{"compound": "tetragonal MgGeAs2(001) grown on tetragonal CdSnAs2(100)", "method": "r2SCAN+rVV10", "remark": "not checked against measurements", "band offset VBM(MgGeAs2) − VBM(CdSnAs2) [eV]": -0.20, "band offset CBM(MgGeAs2) − CBM(CdSnAs2) [eV]": 1.01}
{"compound": "ZrB2/α-Ga2O3(11-20) metal-semiconductor junction", "method": "r2SCAN", "interface energy [J/m2]": -1.49}